Calculated properties

Compound & System & Method & Largest wavenumber from the one-atom partial Hessian (rest of the lattice frozen) [1/cm] & Einstein-oscillator wavenumber ν̃_E for one atom vibrating along its second-stiffest axis in an otherwise rigid lattice [1/cm] & ν̃_E (softest axis, all other atoms fixed) [1/cm] \\
\hline
wurtzite AlN & complex of substitutional carbon on the nitrogen site and substitutional boron on the aluminum site, charge 0, C1 but nearly Cs symmetry, atom: the defect's B, with 1 C and 3 N as neighbours & DFT-r2SCAN & 752 & 554 & 511 \\